DFT results

r2SCAN gives BePd40Sc7Sn8 (#139) a bulk modulus B_0 of 146 GPa.

G0W0 with spin-orbit coupling predicts that HgCd2Te3 (Cc) has a computed bandgap of 0.78 eV.

r2SCAN gives Pd11Ag24Bi (Cm) a shear modulus of elasticity of 35 GPa and an E-modulus of 96 GPa.

r2SCAN gives the (010) surface of wolframite-type MgMoO4 (P2/c) an E_vac − E_VBM of 7.18 eV.

HSE06 predicts that Ba15GdO40Sc16 (#6) has a computed bandgap of 0.13 eV.

r2SCAN predicts that NaLa4As2Te3 (R-3m) has a net magnetic moment μ of 0.00 μB/atom.

r2SCAN gives CaN27Nb6Zr20 (#166) a bulk modulus B_0 of 261 GPa.

r2SCAN predicts that Ba2CuO5P (#57) has a net magnetic moment μ of 0.00 μB/atom.